According to transition-state theory on r2SCAN+rVV10, (1-ethyl-1,4-cyclohexadiene)(ethylbenzene)ruthenium adsorbed on amorphous InGaZnO$_{4}$ with 6.9 OH/nm² (1.16 nm² cell) (remark: not checked against measurements; crowded by its periodic images; one patch of a glass that a learned potential made; the slab has a lower form) has an Arrhenius activation energy for molecular desorption (250 °C) of 1.14 eV, a log10 of the prefactor of molecular desorption in s⁻¹ at 250 °C of 18.5, a decadic logarithm of the molecular desorption rate constant in s⁻¹ at 150 °C of 4.9, a decadic logarithm of the molecular desorption rate constant in s⁻¹ at 250 °C of 7.5, a decadic logarithm of the molecular desorption rate constant in s⁻¹ at 350 °C of 9.2 and a decadic logarithm of the molecular desorption rate constant in s⁻¹ at 450 °C of 10.5.
According to rev-vdW-DF2//r2SCAN+rVV10, the reaction Ru(cymene)(chd) → C16H21Ru* + H* (by C-H scission; Ru(cymene)(chd) = (1,3-cyclohexadiene)(p-cymene)ruthenium) on bare Pt(111) surface (1.07 nm² cell) (remark: not checked against measurements; its electronic state is in doubt) has a reaction energy from the separated reactants to the adsorbed products of -2.27 eV.
According to transition-state theory on r2SCAN+rVV10, the reaction [C2H5O]* + MoCl5 → Cl* + [C2H5O]MoCl4 at a full inhibitor layer of ethanol (bound by EtOH + OH* → C2H5O* + H2O; 4.5 per nm²) on hydroxylated monoclinic ZrO$_{2}$($\bar{1}$11) facet bearing 4.5 bridging OH groups per square nanometer (1.33 nm² cell, gas at 10 Pa) (remark: not checked against measurements; from a constrained structure, not a true saddle; in the adsorbed product the ligand only bridges to the surface; the top may be a constrained point on the way into the layer; with estimated vibrations) has a log10 of the net rate per site in s⁻¹ at 250 °C, for this reaction in the absence of competing ones of 3.3, a log10 of the net rate per site in s⁻¹ at 400 °C, for this reaction in the absence of competing ones of 2.4 and a log10 of the net rate per site in s⁻¹ at 550 °C, for this reaction in the absence of competing ones of 1.9.
According to rev-vdW-DF2//r2SCAN+rVV10, the reaction [C4H9S]* + Mo(MeCp)(CO)2(NO) → [C4H9S]Mo(MeCp)(CO)(NO)* + CO (Mo(MeCp)(CO)2(NO) = dicarbonyl(methylcyclopentadienyl)(nitrosyl)molybdenum) at a full inhibitor layer of butanethiol (bound by BuSH → C4H9S* + ½ H2; 5.6 per nm²) on bare TiN(100) (1.78 nm² cell) (remark: not checked against measurements; from a constrained structure, not a true saddle; the reference layer relaxed to a lower form) has an energy barrier with respect to the adsorbed state of 4.68 eV.
At the r2SCAN+rVV10 level, the reaction MoO2(acac)* + H2 → (MoO2(acac)·H2)* (with its H-H bond parted) on amorphous MoO3 with 4.1 OH per nm² (a model of molybdenum's native oxide), carrying the product of O-H* + MoO2(acac)2 → O-MoO2(acac)* + Hacac (1.46 nm² cell) (remark: not checked against measurements; one patch of a glass that a learned potential made; the precursor's own reaction is doubtful) shows a reaction energy from the separated reactants to the adsorbed products of -0.44 eV.
At the transition-state theory on optB88-vdW//r2SCAN+rVV10 level, the reaction C6H6O3P* + H* → C6H6 + HO3P* at a full inhibitor layer of phenylphosphonic acid (bound by PhPO3H2 + OH* → PC6H6O3* + H2O; 3.4 per nm²) on amorphous SiO$_{2}$ with 4.1 OH/nm² (1.45 nm² cell) (remark: r2SCAN+rVV10 missed its lab check on layers' densities and losses; one patch of a glass that a learned potential made; other bonds change too; the slab has a lower form; with estimated vibrations) shows a decadic logarithm of the rate constant for the forward step in s⁻¹ at 250 °C of -15.6.
At the transition-state theory on rev-vdW-DF2//r2SCAN+rVV10 level, ZrCl4 adsorbed on a full inhibitor layer of aniline (bound by aniline → C6H6N* + ½ H2; 2.7 per nm²), less one molecule per cell, on bare W(110) surface (1.48 nm² cell, gas at 10 Pa) (remark: not checked against measurements; with estimated vibrations) shows a common logarithm of the fraction of sites occupied by the intact molecule at equilibrium at 250 °C, disregarding reactions of 0.0.
According to transition-state theory on optB88-vdW//r2SCAN+rVV10, the reaction O-H* + acetone → O-(acetone·H)* on amorphous HfO2 with 6.7 OH per nm² (1.19 nm² cell, gas at 10 Pa) (remark: r2SCAN+rVV10 missed its lab check on sticking probabilities; a lower path may exist; includes a surface proton's move; one patch of a glass that a learned potential made; the product can fall back, so it assumes a further step that takes 1 s; with estimated vibrations) has a log10 of the net rate per site in s⁻¹ at 150 °C, for this reaction in the absence of competing ones of -10.9, a log10 of the net rate per site in s⁻¹ at 250 °C, for this reaction in the absence of competing ones of -11.7, a log10 of the net rate per site in s⁻¹ at 350 °C, for this reaction in the absence of competing ones of -12.3 and a log10 of the net rate per site in s⁻¹ at 450 °C, for this reaction in the absence of competing ones of -12.7.
According to optB88-vdW//r2SCAN+rVV10, the reaction Hf(NMe2)4 → Hf(NMe2)3* + NMe2* (Hf(NMe2)4 = tetrakis(dimethylamido)hafnium) at a full inhibitor layer of aniline (bound by aniline → C6H6N* + H*; 2.7 per nm²), less one molecule per cell, on bare Pnma-NiSi(010) (b < a, c) (1.13 nm² cell) (remark: not checked against measurements; an unconfirmed saddle; the slab has a lower form) has an E$_{TS}$ − E(separated reactants) of -0.53 eV, an energy barrier with respect to the adsorbed state of 0.82 eV and a TS energy on the inhibited surface relative to that on the uninhibited surface, each at its best site of 1.47 eV.
At the transition-state theory on HSE06-D3(BJ)//r2SCAN+rVV10 level, H2 adsorbed on amorphous Si3N4 with 4.3 NH2 and 4.3 NH per nm², carrying the product of N-H* + Ru(cymene)(chd) → N-Ru(cymene)(chd·H)* (1.16 nm² cell, gas at 10 Pa) (remark: not checked against measurements; one patch of a glass that a learned potential made; the reference surface relaxed to a lower form; the slab has a lower form) shows a common logarithm of the fraction of sites occupied by the intact molecule at equilibrium at 250 °C, disregarding reactions of -8.2.
At the optB88-vdW//r2SCAN+rVV10 level, the reaction Ru(tmm)(CO)3 → Ru(tmm)(CO)2* + CO (Ru(tmm)(CO)3 = tricarbonyl(trimethylenemethane)ruthenium) on clean amorphous Al$_{2}$O$_{3}$ (1.11 nm² cell) (remark: r2SCAN+rVV10 missed its lab check on barriers; one patch of a glass that a learned potential made) shows an E$_{TS}$ − E(separated reactants) of -0.12 eV.
At the r2SCAN+rVV10 level, Si(NCO)4 adsorbed on a full inhibitor layer of butanethiol (bound by BuSH → C4H9S* + ½ H2; 5.9 per nm²), less one molecule per cell, on bare Mo(110) surface (1.54 nm² cell) shows a shortest C–H distance between the molecule and an inhibitor (C in the molecule, H in the inhibitor) of 2.72 Å, a Si height of the precursor above the pristine layer's top heavy atom of 2.7 Å and an adsorbate net charge from Bader analysis of -0.02 e.
According to transition-state theory on optB88-vdW//r2SCAN+rVV10, RuO4 adsorbed on a full inhibitor layer of (dimethylamino)dimethyl(octyl)silane (bound by SiMe2(nOct)(NMe2) → SiC12H28N* + ½ H2; 1.9 per nm²), less one molecule per cell, on bare Ru(0001) surface (1.57 nm² cell, gas at 10 Pa) (remark: not checked against measurements; the reference layer relaxed to a lower form; with estimated vibrations) has a common logarithm of the fraction of sites occupied by the intact molecule at equilibrium at 250 °C, disregarding reactions of 0.0.
According to optB88-vdW//r2SCAN+rVV10, (cyclopentadienyl)tris(dimethylamido)hafnium adsorbed on clean TiC (100) facet (1.21 nm² cell) (remark: not checked against measurements) has a molecular E$_{ads}$, negative for exothermic adsorption of -1.61 eV.
According to RPBE//r2SCAN+rVV10, the reaction C2H2N3* + H2 → triazole + H* at a full inhibitor layer of 1,2,4-triazole (bound by triazole → C2H2N3* + ½ H2; 5.4 per nm²) on bare Cu(111) surface (1.48 nm² cell) (remark: r2SCAN+rVV10 missed its lab check on layers' densities and losses; a higher saddle may lie on the way; a lower path may exist; an unconfirmed saddle) has an E$_{TS}$ − E(separated reactants) of 1.25 eV and a maximum activation energy from any minimum along the reaction path of 0.48 eV.
According to r2SCAN+rVV10, H2 adsorbed on Cu2O(100) with 5.6 bridging OH per nm² (a model of copper's native oxide), carrying the product of O-H* + MoO2Br2 → O-MoO2Br* + HBr (1.43 nm² cell) has a minimum interatomic distance between H of the adsorbed molecule and Cu of the substrate surface of 3.04 Å and an adsorbate net charge from Bader analysis of -0.01 e.